Task: estimate the PET-MAD-S 1.6 (machine-learned potential) result for ZrTi5N6 (100) (space group C2/m, no. 12) (19.2-Å-thick slab).
Answer: surface energy 1.61 J/m²

Q: What does PBE give for a (001) film of CaSi (about 8 Å thick, with La for the outermost Ca)?
A: The mean distance to the nearest neighbour is 2.757 Å, the height between the outermost atoms is 6.198 Å and the distance from a replaced site to the nearest atom of the rest of the film is 3.086 Å.

Task: estimate the PBE result for V3Al3Bi2Sb (space group C2).
Answer: net moment 0.20 μB per atom

Task: estimate the r²SCAN result for an atomically thin sheet of BP.
Answer: ionization potential 5.26 eV

Task: estimate the PBEsol result for substitutional Sb on the Sn site in a sheet of HfSnS2Se2 (doped with 16.7% antimony).
Answer: work function 6.06 eV

Task: estimate the SevenNet-l3i5+D3(BJ) (machine-learned potential) result for an atomically thin sheet of Ga6TeSe5 (space group Cm, no. 8) (1 ML).
Answer: cleavage energy 0.29 J/m²

Q: What does PBEsol give for substitutional vanadium on the Hf site in hexagonal HfB2 (sublattice concentration 1/8)?
A: The density of states within about 0.4 eV of the Fermi level is 0.170 states/eV per atom.

Q: What does PBEsol give for a neutral O vacancy defect (site 3 of 3) in a sheet of HfZrO3Te (supercell of 24 atoms)?
A: The height between the outermost atoms is 5.718 Å, the mean outward shift of the defect site's first shell of neighbours is 0.002 Å and the largest shift of a host atom is 0.043 Å.

Q: What does PBEsol give for substitutional F on the O site in tetragonal BaO2 (space group I4/mmm, no. 139) (doped with 25% fluorine) (remark: doubtful)?
A: The lattice constant c is 7.262 Å.

Task: estimate the MACE-MPA-0 (machine-learned potential) result for substitutional Al on the Mg site in MgHfSi2O7 (space group C2, no. 5) (sublattice concentration 1/4).
Answer: substitution energy 0.73 eV

Q: What does PBE0@PBE give for a (001) slab of ZrGeO4 (film thickness ~10 Å)?
A: The theoretical band gap is 6.62 eV.

Q: What does PBE give for the (111) surface of diamond-cubic Ge (space group Fd-3m) (10.0 Å film, hydrogen-capped)?
A: The theoretical smallest direct gap is 0.333 eV.

Q: What does PBE give for a neutral O vacancy defect in SiO2 (space group I41/amd, no. 141) (Si-rich case, periodic cell with 30 atoms) (remark: doubtful: it includes the strain energy of another functional's geometry)?
A: The defect formation energy is 2.40 eV.

Task: estimate the HSE06@PBE result for KAuS (100) (space group Cmcm, no. 63) (12.5-Å-thick slab).
Answer: theoretical smallest direct gap 2.969 eV

Q: What does PBE+D3(BJ) give for SnPtS2Se2 (space group P3m1, no. 156) (remark: doubtful: the gap is so narrow that the bands may be crossed or inverted)?
A: The theoretical band gap is 0.02 eV.

Task: estimate the HSE06 result for In2AlAs2Sb (11-20) (space group P3m1, no. 156) (8.7-Å-thick slab).
Answer: theoretical smallest direct gap 1.645 eV